At the DFT-PBEsol level, Nb₂Co₃Sn₂ [R3m] shows an average DOS within approximately ±0.2 eV of the Fermi level of 0.949 states/eV per atom, a spin polarization P close to the Fermi level of -50.46 % and a largest single-site spin moment (m_max) of 1.075 μ_B.